Calculated properties

1. F at the Σ = 9 (114)[11̄0] symmetric tilt grain boundary in bcc W, interstitial solute, 4.69×10¹⁴ atoms/cm²: r²SCAN + Landauer transport (remark: this method missed its lab check on pure metals' clean boundaries; the solute changed the boundary's structure; may not be converged) excess specific resistance relative to the clean boundary 0.44 fΩ m², RA product 1.76 fΩ m², mean electron reflection probability 60.5 %, Landauer conductance per unit cross-sectional area 0.3433 ×10¹⁵ S/m²
2. NiAl (CsCl-type) Σ9[11̄0](221) STGB with Ta on Al sites, GB solute coverage = 4.06 atoms nm⁻²: PBEsol + Landauer transport (remark: the same calculation in r2SCAN missed its lab check on pure metals' clean boundaries; a lower structure may exist; may not be converged) excess specific resistance relative to the clean boundary 0.34 fΩ m², RA product 1.40 fΩ m², mean electron reflection probability 59.8 %, Landauer conductance per unit cross-sectional area 0.4273 ×10¹⁵ S/m²
3. Cu at the Co site of the Σ9 (221) symmetric tilt grain boundary about [11̄0] in fluorite CoSi₂, GB solute coverage = 2.36 atoms nm⁻²: PBEsol + Landauer transport (remark: the same calculation in r2SCAN missed its lab check on pure metals' clean boundaries; may not be converged) excess specific resistance relative to the clean boundary 0.060 fΩ m², RA product 1.96 fΩ m², mean electron reflection probability 61.6 %, Landauer conductance per unit cross-sectional area 0.3148 ×10¹⁵ S/m²
4. tungsten at the symmetric [11̄0] tilt boundary Σ3 (112) of fcc copper, substitutional at Cu site, 6.39 solute atoms/nm²: LAK + Landauer transport (remark: the same calculation in r2SCAN missed its lab check on pure metals' clean boundaries; may not be converged) excess specific resistance relative to the clean boundary 0.893 fΩ m², RA product 1.00 fΩ m², mean electron reflection probability 53.0 %, Landauer conductance per unit cross-sectional area 0.5290 ×10¹⁵ S/m²
5. manganese at the symmetric [1̄11] tilt boundary Σ7 (321) of bcc molybdenum, substitutional at Mo site, 2.69 solute atoms/nm²: PBEsol + Landauer transport (remark: the same calculation in r2SCAN missed its lab check on pure metals' clean boundaries; the solute changed the boundary's structure; the functionals differ widely on the added resistance; what a magnetic solute adds depends strongly on the functional; the functionals differ on the solute's moment; may not be converged) excess specific resistance relative to the clean boundary 0.034 fΩ m², RA product 0.773 fΩ m², mean electron reflection probability 48.8 %, Landauer conductance per unit cross-sectional area 0.6314 ×10¹⁵ S/m²
6. Co at the Σ9 (114)[1-10] symmetric tilt grain boundary in fcc Rh, substituting for Rh, 3.26 solute atoms per nm²: LDA + Landauer transport (remark: the same calculation in r2SCAN missed its lab check on pure metals' clean boundaries; the functionals differ widely on the added resistance; what a magnetic solute adds depends strongly on the functional; may not be converged) excess specific resistance relative to the clean boundary 0.031 fΩ m², RA product 0.448 fΩ m², mean electron reflection probability 51.4 %, Landauer conductance per unit cross-sectional area 1.147 ×10¹⁵ S/m²
7. Ni solute at the fcc Al Σ3 (111)[11̄0] STGB (coherent twin), substitutional at Al site, 2.89 solute atoms/nm²: r²SCAN + Landauer transport (remark: this method missed its lab check on pure metals' clean boundaries; the solute hardly binds there; the solute's site lies off the boundary plane; may not be converged) excess specific resistance relative to the clean boundary 0.077 fΩ m², RA product 0.213 fΩ m², mean electron reflection probability 22.9 %, Landauer conductance per unit cross-sectional area 1.077 ×10¹⁵ S/m²
8. Ru solute at the fcc Ir Σ3 (111)[11̄0] STGB (coherent twin), substitutional at Ir site, 5.21 solute atoms/nm²: r²SCAN + Landauer transport (remark: this method missed its lab check on pure metals' clean boundaries; the solute hardly binds there; the solute's site lies off the boundary plane; may not be converged) excess specific resistance relative to the clean boundary 0.0365 fΩ m², RA product 0.134 fΩ m², mean electron reflection probability 20.3 %, Landauer conductance per unit cross-sectional area 1.510 ×10¹⁵ S/m²
9. Ru substituting for Al at the (112)[11̄0] symmetric tilt grain boundary in θ-CuAl₂, GB solute coverage = 1.21 atoms nm⁻²: PBEsol + Landauer transport (remark: the same calculation in r2SCAN missed its lab check on pure metals' clean boundaries; may include another fault beside the boundary; a lower structure may exist; a lower, rearranged form isn't counted; may not be converged) excess specific resistance relative to the clean boundary 0.181 fΩ m², RA product 0.697 fΩ m², mean electron reflection probability 41.8 %, Landauer conductance per unit cross-sectional area 0.5988 ×10¹⁵ S/m²
10. W occupying Si sites at the (113) twin plane in C54 TiSi₂, 1.4 solute atoms per square nanometre, a-axis shortest, c-axis longest: LAK + Landauer transport (remark: the same calculation in r2SCAN missed its lab check on pure metals' clean boundaries; may not be converged) excess specific resistance relative to the clean boundary 0.030 fΩ m², RA product 1.69 fΩ m², mean electron reflection probability 50.6 %, Landauer conductance per unit cross-sectional area 0.2992 ×10¹⁵ S/m²
11. Mg-doped (213̄1) twin boundary in hcp Ru, substitutional at Ru site, 1.07 solute atoms/nm²: LAK + Landauer transport (remark: the same calculation in r2SCAN missed its lab check on pure metals' clean boundaries; may not be converged) excess specific resistance relative to the clean boundary 0.065 fΩ m², RA product 0.844 fΩ m², mean electron reflection probability 56.2 %, Landauer conductance per unit cross-sectional area 0.6660 ×10¹⁵ S/m²
12. substitutional Cl on the Al site at the Σ5(210)[001] symmetric tilt grain boundary of CsCl-type RuAl, GB solute coverage = 2.51 atoms nm⁻²: r²SCAN + Landauer transport (remark: this method missed its lab check on pure metals' clean boundaries; may not be converged) excess specific resistance relative to the clean boundary 0.070 fΩ m², RA product 1.88 fΩ m², mean electron reflection probability 71.5 %, Landauer conductance per unit cross-sectional area 0.3806 ×10¹⁵ S/m²
13. zinc substituted for silicon at the (011) twin boundary in MnP-structured NiSi, GB solute coverage = 1.51 atoms nm⁻²: LAK + Landauer transport (remark: the same calculation in r2SCAN missed its lab check on pure metals' clean boundaries; the solute hardly binds there; the solute's site lies off the boundary plane; may not be converged) excess specific resistance relative to the clean boundary 0.47 fΩ m², RA product 2.36 fΩ m², mean electron reflection probability 56.9 %, Landauer conductance per unit cross-sectional area 0.2411 ×10¹⁵ S/m²